Simulation summary

harmonic transition-state theory on RPBE//rev-vdW-DF2 run on reaction Ni(iPr-dad)2* → Ni(CH3CH(CH3)NCHCHNC(CH3)CH3)(iPr-dad)* + H* on Al/Ni-terminated NiAl(110) precovered with 4.9 C2H5 per nm², 1.64 nm² cell, iPr-dad: 1,4-diisopropyl-1,4-diazabutadiene (remark: the barrier may be too high, as the path starts above the reactants' lowest state; may be too fast, as any rise to the separated fragments isn't counted; the reactant is unbound in this method, so this means little) finished: log10 of the forward rate constant in s⁻¹ at 200 °C = -13.9, log10 of the forward rate constant in s⁻¹ at 300 °C = -9.2, log10 of the forward rate constant in s⁻¹ at 400 °C = -5.9